{"compound": "Tm2Ni2Al", "space_group": "#71", "system": "(100) surface plane, 4.1 Å thick film", "method": "PBEsol", "calculated VBM–CBM gap [eV]": 0.00}
{"compound": "Ta2Pd18In3Ga", "space_group": "I4/mmm", "method": "HSE06", "calculated VBM–CBM gap [eV]": 0.00}
{"compound": "TaTiV3Cu", "space_group": "R3m", "method": "PBEsol", "calculated VBM–CBM gap [eV]": 0.00}
{"compound": "Ti2N2S", "space_group": "#36", "system": "(010) surface plane, 5.9 Å thick film", "method": "HSE06", "calculated VBM–CBM gap [eV]": 2.70}
{"compound": "Mn2TiS4", "space_group": "#12", "system": "(010) surface plane, 8.2 Å thick film", "method": "PBEsol+DMFT", "calculated VBM–CBM gap [eV]": 0.00}
{"compound": "SrS3 (strontium trisulfide)", "space_group": "#41", "system": "(100) surface plane, 6.7 Å thick film", "method": "r2SCAN", "calculated VBM–CBM gap [eV]": 1.47}
{"compound": "CaMg2Cu4", "space_group": "#139", "system": "(100) surface plane, 9.9 Å thick film", "method": "r2SCAN+rVV10", "calculated VBM–CBM gap [eV]": 0.00}
{"compound": "Rb2TeBr2Cl2I2", "space_group": "#12", "method": "r2SCAN", "calculated VBM–CBM gap [eV]": 2.01}
{"compound": "Ir7NiSn4", "space_group": "#12", "method": "LDA", "calculated VBM–CBM gap [eV]": 0.00}
{"compound": "MoWPt4Si6", "space_group": "#6", "method": "HSE06", "calculated VBM–CBM gap [eV]": 0.00}
{"compound": "AgGe2As3", "space_group": "#9", "system": "(010) surface plane, 12.2 Å thick film", "method": "HSE06", "calculated VBM–CBM gap [eV]": 0.42}
{"compound": "TaVMoC2", "space_group": "#160", "system": "(11-20) surface plane, 7.6 Å thick film", "method": "HSE06", "calculated VBM–CBM gap [eV]": 0.00}
{"compound": "TaSiP", "space_group": "#129", "method": "PBEsol", "calculated VBM–CBM gap [eV]": 0.00}
{"compound": "ordered RuGe0.25Si0.75", "space_group": "#123", "system": "(110) surface plane, 4.1 Å thick film", "method": "r2SCAN", "calculated VBM–CBM gap [eV]": 0.00}
{"compound": "La2PtSi2", "space_group": "#12", "system": "(010) surface plane, 6.4 Å thick film", "method": "HSE06", "calculated VBM–CBM gap [eV]": 0.00}
{"compound": "ScTiSnN", "space_group": "#186", "system": "(10-10) surface plane, 13.7 Å thick film", "method": "r2SCAN+SOC", "calculated VBM–CBM gap [eV]": 0.00}
{"compound": "SrSnF6", "space_group": "#225", "system": "(001) surface plane, 4.4 Å thick film", "method": "LDA", "calculated VBM–CBM gap [eV]": 5.44}
{"compound": "Sc3CuAl2", "space_group": "#123", "system": "(101) surface plane, 9.2 Å thick film", "method": "HSE06", "calculated VBM–CBM gap [eV]": 0.00}
{"compound": "Zn4O3S", "space_group": "I-42m", "system": "(100) surface, 7.2 Å film", "method": "HSE12s", "calculated VBM–CBM gap [eV]": 1.14}
{"compound": "CdZn2Te3", "space_group": "#36", "system": "(100) surface plane, 13.1 Å thick film", "method": "HSEsol", "calculated VBM–CBM gap [eV]": 2.44}
{"compound": "Tl2HgGeTe4", "space_group": "#121", "method": "HSE06", "calculated VBM–CBM gap [eV]": 0.71}
{"compound": "InGa3AsSb3", "space_group": "#160", "system": "(11-20) surface plane, 10.8 Å thick film", "method": "LDA", "calculated VBM–CBM gap [eV]": 0.49}
{"compound": "CaYRh4Sn2", "space_group": "P-6m2", "system": "(11-20) surface, 6.7 Å film", "method": "HSE06", "calculated VBM–CBM gap [eV]": 0.00}
{"compound": "ordered Sr3In0.5Al0.5", "space_group": "#139", "method": "HSE06", "calculated VBM–CBM gap [eV]": 0.00}
{"compound": "Hf2TaSe3Te3", "space_group": "#1", "method": "BEEF-vdW", "calculated VBM–CBM gap [eV]": 0.00}
{"compound": "In6P5As", "space_group": "#5", "system": "(100) surface plane, 12.5 Å thick film", "method": "HISS", "calculated VBM–CBM gap [eV]": 1.96}
{"compound": "NiPd7B4", "space_group": "#8", "method": "HSE06", "calculated VBM–CBM gap [eV]": 0.00}
{"compound": "WSnS2Te2", "space_group": "#8", "system": "2D sheet, layer number N = 1", "method": "optB88-vdW", "calculated VBM–CBM gap [eV]": 0.00}
{"compound": "ZrFeSb", "space_group": "#186", "method": "HISS", "calculated VBM–CBM gap [eV]": 0.00}
{"compound": "HfNi2As2", "space_group": "#164", "system": "(11-20) surface plane, 5.9 Å thick film", "method": "HSE06", "calculated VBM–CBM gap [eV]": 0.00}
{"compound": "Ag3In", "space_group": "#139", "system": "(100) surface plane, 4.2 Å thick film", "method": "LDA", "calculated VBM–CBM gap [eV]": 0.00}
{"compound": "ordered K1.25Li0.75O", "space_group": "#215", "method": "TPSSh", "calculated VBM–CBM gap [eV]": 3.10}